ordered Ti0.5Hf0.5Si in Pmmm, #47 | SCAN | formation energy per atom -0.47 eV per atom
ordered W0.375Mo0.625N in Cm, #8 | DFT (r2SCAN) | volume per atom 10.2 Å³ per atom